Simulation summary

formula, symmetry, case, method, remark, result, measured
Ca2OsInO6, P21/c, "neutral O vacancy (next to 1 Os), 40-atom cell", CAM-B3LYP, not the ground state, theoretical largest energy gap near the Fermi level 4.569 eV; theoretical E_LUMO − E_HOMO 4.569 eV; net μ_spin per cell 12 μB; largest local magnetic moment (spin contribution) 1.726 μB, -
wurtzite ZnS, P63mc, "Te substituting for S, 25% Te", DD-r2SCANH, -, theoretical largest energy gap near the Fermi level 1.785 eV; theoretical E_LUMO − E_HOMO 1.785 eV, "undoped ZnS (2H, P63mc): band gap = 3.91 eV (2 K, gap at Gamma)"
Al2ScCNO, R-3m, "substitutional Ti impurity at the Sc site (next to 6 C), substitution level 1/6", HSE06 hybrid DFT, "doubtful: the moment doesn't fit the electron count, so bands are partly filled on this k-mesh", theoretical largest energy gap near the Fermi level 0.314 eV; theoretical E_LUMO − E_HOMO 0.000 eV; net μ_spin per cell 0.500 μB; largest local magnetic moment (spin contribution) 0.303 μB, -
OsCl4, Cmmm, -, r2SCANh, -, theoretical largest energy gap near the Fermi level 1.868 eV; theoretical E_LUMO − E_HOMO 1.868 eV; largest local magnetic moment (spin contribution) 1.247 μB, -
ordered CaSn0.75Ge0.25N2, R-3m, "substitutional In impurity at the Sn site, substitution level 1/6", GGA-PBEsol, -, theoretical largest energy gap near the Fermi level 1.310 eV; theoretical E_LUMO − E_HOMO 0.000 eV, -
K4OBr2, I4/mmm, "neutral H interstitial, 35-atom cell", r2SCAN+rVV10, -, theoretical largest energy gap near the Fermi level 1.322 eV; theoretical E_LUMO − E_HOMO 0.000 eV, -
4H-SiC, -, -, M08-SO, -, theoretical largest energy gap near the Fermi level 5.683 eV; theoretical E_LUMO − E_HOMO 5.683 eV, "band gap = 3.3 eV (4H, approximate)"
Ba5Sb4, P21/c, -, DSH, -, theoretical largest energy gap near the Fermi level 0.953 eV; theoretical E_LUMO − E_HOMO 0.953 eV, -
ordered Hg0.75Zn0.25S0.5Se0.5, Pmm2, "neutral Zn vacancy, supercell of 32 atoms", HSE06 hybrid DFT, -, theoretical largest energy gap near the Fermi level 0.725 eV; theoretical E_LUMO − E_HOMO 0.000 eV, -
wolframite-type MoZnO4, -, "substitutional W impurity at the Mo site, substitution level 1/4", DD-r2SCANH, -, theoretical largest energy gap near the Fermi level 4.143 eV; theoretical E_LUMO − E_HOMO 4.143 eV, "undoped MoZnO4 (wolframite, P2/c): band gap = 3.22 eV"
Pb3CdS4, Imm2, -, DD-RSH-CAM, -, theoretical largest energy gap near the Fermi level 1.432 eV; theoretical E_LUMO − E_HOMO 1.432 eV, -
Cd3SeTe2, Cm, -, HISS, -, theoretical largest energy gap near the Fermi level 1.730 eV; theoretical E_LUMO − E_HOMO 1.730 eV, -
thortveitite (Sc2Si2O7), C2/m, "substitutional Gd impurity at the Sc site, substitution level 1/8", DD-r2SCANH, -, theoretical largest energy gap near the Fermi level 8.165 eV; theoretical E_LUMO − E_HOMO 8.165 eV; net μ_spin per cell 7 μB; largest local magnetic moment (spin contribution) 6.944 μB, -
ordered Mg0.5Cd1.5SnO3, Pm, -, r2SCAN+rVV10, -, theoretical largest energy gap near the Fermi level 0.954 eV; theoretical E_LUMO − E_HOMO 0.954 eV, -
SnTi2Sr3O9, P-3m1, -, HSE06 hybrid DFT, -, theoretical largest energy gap near the Fermi level 4.146 eV; theoretical E_LUMO − E_HOMO 4.146 eV, -
1T-TiS2, P-3m1, "substitutional Ba impurity at the Ti site, dopant: Ba, 11.1%", HSE06+D3(BJ), -, theoretical largest energy gap near the Fermi level 0.429 eV; theoretical E_LUMO − E_HOMO 0.000 eV, "undoped TiS2 (1T, P-3m1): band gap = 0.17 eV"